With r2SCAN, we obtain for SnBO3 (space group R-3) a mean atomic volume of 11.9 Å^3/atom.
Calculations on La<sub>3</sub>Co<sub>4</sub>Ge<sub>2</sub>Si<sub>2</sub> (space group Immm) with r2SCAN yield a ΔH<sub>f</sub> of -0.56 eV atom⁻¹.
With r2SCAN, we obtain for Gd<sub>3</sub>Pd<sub>7</sub>P<sub>4</sub> (space group C2/m) (remark: the magnetic order is undecided) a largest atomic magnetic moment of 7.04 μB, a magnetic polarization J of 0.00 T, an absolute DOS spin polarization at E<sub>F</sub> of 0.0 % and an energy advantage of parallel spin alignment over the best alternative arrangement of -3 meV per magnetic atom.
With r2SCAN, we obtain for SnO doped to 10^18.5 cm⁻³ with sodium, grown at 300 °C in 10^−2 bar of hydrogen with the anion chemical potential a fraction 1 of the way from the anion-poor to the anion-rich limit, and subsequently annealed at 250 °C (remark: hydrogen from H2 or its compound with the anion, whichever gives it the lower chemical potential) a log10 of the hole concentration in cm⁻³ of 19.36, a log10 concentration at the solubility limit (at./cm³) of 19.14 and a supersaturation of the dopant of -0.0864 eV.